{"compound": "Sc2Ti2CBi2", "space_group": "I4/mmm, tetragonal", "method": "r²SCAN", "bulk modulus K [GPa]": 76}
{"compound": "W2Li2O7", "space_group": "P-1, triclinic", "method": "r²SCAN", "bulk modulus K [GPa]": 64}
{"compound": "NiMnSi2", "space_group": "P21, monoclinic", "method": "r²SCAN", "bulk modulus K [GPa]": 185}
{"compound": "In2CdSiAs4", "space_group": "I-42m, tetragonal", "method": "r2SCAN+rVV10", "bulk modulus K [GPa]": 65}
{"compound": "Co7La3C2", "space_group": "R-3m, rhombohedral", "method": "r²SCAN", "bulk modulus K [GPa]": 122}
{"compound": "RuMn5V4", "space_group": "P4/mmm, tetragonal", "method": "r²SCAN", "bulk modulus K [GPa]": 110}
{"compound": "Cu4PtPd5", "space_group": "P4/mmm, tetragonal", "method": "r²SCAN", "bulk modulus K [GPa]": 184}
{"compound": "AgGaO5Se", "space_group": "C2/c, monoclinic", "method": "r²SCAN", "bulk modulus K [GPa]": 91}
{"compound": "GaInZn2O5", "space_group": "Cm, monoclinic", "method": "r²SCAN", "bulk modulus K [GPa]": 161}
{"compound": "GeF4", "space_group": "I-43m", "method": "r2SCAN+rVV10", "bulk modulus K [GPa]": 14}
{"compound": "Ca3Fe2N4", "space_group": "Imm2", "method": "r²SCAN", "bulk modulus K [GPa]": 78}
{"compound": "Zr5Bi", "space_group": "Cmmm", "method": "r²SCAN", "bulk modulus K [GPa]": 94}
{"compound": "Zr6ZnAl", "space_group": "P4/mmm", "method": "r²SCAN", "bulk modulus K [GPa]": 99}
{"compound": "C16H18Cs2N4O12V2", "space_group": "P-1, triclinic", "method": "r2SCAN+rVV10", "bulk modulus K [GPa]": 19}
{"compound": "Ga3Y10Te3", "space_group": "P-62m, hexagonal", "method": "r²SCAN", "bulk modulus K [GPa]": 65}
{"compound": "La4SiN2", "space_group": "Cmcm, orthorhombic", "method": "r²SCAN", "bulk modulus K [GPa]": 77}